DD-PBE0 on HSE06 geometries run on monoclinic HfO2 (P21/c), Sn on Hf's site next to Sn on Hf's site, charge -1, spin 1/2, about C1 symmetry (remark: this charge is never the stable one) finished: sum of Hf atomic spin populations = 0.07 electrons, sum of O atomic spin populations = 0.52 electrons, sum of Sn atomic spin populations = 0.41 electrons
rev-vdW-DF2 run on SiO2(101)-supported Zn_5 (α-cristobalite phase, 2.4 –OSiMe3 and 2.4 –OH per nm² of surface), unreacted with the surface (remark: the same calculation in r2SCAN+rVV10 missed its lab check; an atom lies within the surface; the flat form may be barely stable, or a saddle; the flat form isn't level) finished: relative energy of the upright or heaped isomer with respect to the flat-lying isomer = -0.43 eV